Computed values

1. aqueous [WOCl2(OH)3]²⁻, octahedral, doublet: B3LYP-D4/C-PCM with 12 explicit outer waters average tungsten–chlorine bond length 2.572 Å, mean W–O(oxido) bond length 1.752 Å, ⟨r(W–O_OH)⟩ 2.003 Å, number of H-bonds donated by the solute to the outer waters 2, number of hydrogen bonds accepted from outer-sphere water molecules 10